First-principles data

crystal; symmetry; case; theory; remark; result
InGaZnO4 (amorphous, low density, 4.75 g/cm³); -; "O atom (bonded to 1 In, 1 Ga and 1 Zn; 2.97 Å from the defect) at an O vacancy (charge 0; the missing O was bonded to 1 In and 2 Ga; nearest metals In at 1.6 Å, Ga at 1.6 Å, Ga at 2.5 Å, Ga at 3.3 Å and Ga at 3.6 Å)"; r2SCAN; "such values missed their lab check; a learned potential made the glass; includes a lasting rearrangement of the glass"; "¹⁷O NMR quadrupolar coupling parameter C_Q 4.83 MHz; electric field gradient asymmetry parameter 0.74"
alpha-quartz SiO2; P3221; vacancy of O next to a vacancy of O, in its lowest form at each charge; HSE06; not checked against measurements; "relaxation volume ΔV_rel of the -1 charge state, Fermi energy at the valence band edge -13.6 Å³; relaxation volume in charge state -1 with the Fermi level at the conduction band minimum -30.4 Å³"